First-principles data

Task: estimate the PBE0-D3(BJ)//ωB97X-D3(BJ) result for dissociative electron attachment to gas-phase Ti(O)H2 yielding H⁻ and Ti(O)H (remark: not checked against measurements).
Answer: minimum energy thermochemically required for the reaction at 0 K 1.93 eV

Task: estimate the CCSD(T)//ωB97X-D3(BJ) result for electron-induced dipolar dissociation (DD) of an isolated PdI molecule into Pd⁺ and I⁻ (remark: not checked against measurements).
Answer: minimum energy thermochemically required for the reaction at 0 K 7.33 eV